Task: estimate the AM05 result for a (100) surface slab of Nb2Au (thickness of about 8 Å, with substitution of the outermost Nb by Zr) (remark: doubtful: the average over energy may be far from the value at the Fermi level itself, and can even change the other way).
Answer: mean density of states in a window of roughly ±0.2 eV centred on EF 0.989 states/eV per atom

Task: estimate the HSE06 result for the (11-20) surface plane of ScInS2 in P63/mmc (t_film = 3.7 Å).
Answer: calculated Eg (direct) 3.101 eV

Q: What does r²SCAN give for the (010) surface of NaNiO2 in Pmmn (4.5 Å film)?
A: The mean nearest-neighbour (NN) spacing is 1.979 angstrom, the film thickness t from the outermost nuclear positions is 2.507 angstrom and the shortest interatomic distance d_min is 1.860 angstrom.

Task: estimate the GGA-PBEsol result for the (010) surface of FeBi2F8 in C2/m (7.3 Å film).
Answer: EA 3.71 eV